Calculated properties

## the second transition state in the aqueous cleavage of the Si-Si bond of SiF3-SiH3 (a cluster model of silicon) by water (helped by H3PO4), 3 further explicit waters, etchant at 1 mol/L, associative path; at this point: Si-Si breaks and 2 H transfers
B3LYP-D4/C-PCM results
d(Si–Si) for the bond to the leaving group: 3.158 angstrom
magnitude of the imaginary wavenumber: 177 cm^-1

## fourth transition state in the aqueous cleavage of the Si-Si bond of SiH2(NH2)-SiH3 (a cluster model of silicon-rich nitride) by HF, 3 further explicit waters, etchant at 1 mol/L, associative path; at this point: 2 H transfers
B3LYP-D4/C-PCM results
d(Si–Si) for the bond to the leaving group: 4.176 angstrom
magnitude of the imaginary wavenumber: 927 cm^-1

## intermediate in the aqueous oxidation of the Si-Si bond of SiF3-SiH2SiH3 (a cluster model of silicon) by peracetic acid, 3 further explicit waters, etchant at 1 mol/L, multistep oxidation; at this point: adduct
B3LYP-D4/C-PCM results
d(Si–Si) for the bond to the leaving group: 2.362 angstrom
new Si–O bond length: 1.810 angstrom
angle subtended at the central atom by the added group and the leaving group: 85 degrees

## third transition state in the aqueous cleavage of the Si-Si bond of SiF3-SiF3 (a cluster model of silicon) by HF, 3 further explicit waters, etchant at 1 mol/L, associative path; at this point: Si-O forms and H transfer
B3LYP-D4/C-PCM results
d(Si–Si) for the bond to the leaving group: 3.952 angstrom
magnitude of the imaginary wavenumber: 588 cm^-1
length of the partially formed Si-O bond: 2.698 angstrom
angle between the forming bond and the leaving-group bond: 83 degrees

## intermediate 2 of the HF2⁻-induced Si-Si bond cleavage of SiH(SiH3)2-SiH3, a cluster model of silicon, in water, 2 further explicit waters, etchant at 1 mol/L, associative path; at this point: with the bond broken and a new group on the center
B3LYP-D4/C-PCM results
d(Si–Si) for the bond to the leaving group: 3.687 angstrom
new Si–F bond length: 1.681 angstrom
angle subtended at the central atom by the added group and the leaving group: 170 degrees

## the transition state of the gas-phase oxidative addition Rh(C2H4)2(acac) + Si2H6 → Rh(C2H4)2(SiH3)2(acac), singlet path; acac: acetylacetonate
ωB97X-D3(BJ) results
Si···Si distance (breaking bond): 2.41 angstrom
Mayer BO (Si-Si, breaking): 0.82
Rh-Si bond distance, shorter forming bond: 2.70 angstrom
Rh-Si Mayer bond order of the shorter forming bond: 0.32
transition-state Rh-Si separation for the longer forming bond: 2.87 angstrom
rhodium–silicon Mayer bond order, longer forming bond: 0.21

## third transition state in the aqueous cleavage of the Si-Si bond of Si(NH2)3-SiH3 (a cluster model of silicon-rich nitride) by water, 3 further explicit waters, in pure water, associative path; at this point: H transfer
B3LYP-D4/C-PCM results
d(Si–Si) for the bond to the leaving group: 4.103 angstrom
magnitude of the imaginary wavenumber: 1034 cm^-1

## TS-2 of aqueous OH⁻ attack cleaving the Si–Si bond in SiF3-SiH2OH, a silicon cluster model, 3 further explicit waters, etchant at 1 mol/L, associative path; at this point: Si-O forms, Si-Si breaks and H transfer
B3LYP-D4/C-PCM results
d(Si–Si) for the bond to the leaving group: 3.055 angstrom
magnitude of the imaginary wavenumber: 125 cm^-1
length of the partially formed Si-O bond: 1.743 angstrom
angle between the forming bond and the leaving-group bond: 79 degrees